DFT results

Formula	Space group	Case	Functional	Density of states within about 0.4 eV of the Fermi energy [states/eV per atom]
Sc4Sb3Se	Pmm2	Te substituting for Se, 1 in 4	r2SCAN+SOC	0.377